{"formula": "MgN8Sc6Sn", "sg": "P-42m, no. 111", "case": "sulfur at the nitrogen position (S_N) (next to 1 Mg and 3 Sc), 1 in 16", "xc": "MACE-MPA-0 (machine-learned potential)", "ΔE_sub [eV]": 0.24}